compound; space group; system; functional; remark; result
MgZnO2; Pmc21; Na on Mg's site, an ordered alloy; DD-RSH-CAM; this method missed its lab check on levels; free-to-bound emission linewidth at 300 K (electron capture in charge state 0) 0.67 eV
tetragonal ordered Mg0.5Zn0.5Se; P-4m2, tetragonal; Bi dopant on a Se site (Bi_{Se}), chemically ordered alloy; DFT-HSE06; not checked against measurements; PL band width W(300 K) for hole capture by the -1 state 0.39 eV
cubic ordered Mg0.75Cd0.25Te; P-43m, cubic; Bi dopant on a Te site (Bi_{Te}), chemically ordered alloy; DD-RSH-CAM; this method missed its lab check on levels; free-to-bound emission linewidth at 300 K (electron capture in charge state 0) 0.39 eV